{"compound": "4H-SiC", "space_group": "P63mc", "system": "As on Si's site next to F on C's site, 4H polytype, charge 0, on the Si site with 4 C at 1.89 to 1.90 Å and the C site with 4 Si at 1.89 Å, atom: As with 3 C at 1.97 to 2.00 Å and 1 F at 2.56 Å, part of the defect", "method": "r2SCAN", "ground-state Bader charge of As [e]": 0.76}
{"compound": "zinc-blende AlAs", "space_group": "F-43m", "system": "C on As's site next to a vacancy of As, charge 0, atom: As with 4 Al at 2.46 to 2.49 Å, 3.9 Å from the defect", "method": "r2SCAN", "ground-state Bader charge of As [e]": -2.00, "shift in the QTAIM atomic charge of As from its value in the defect-free crystal [e]": -0.01}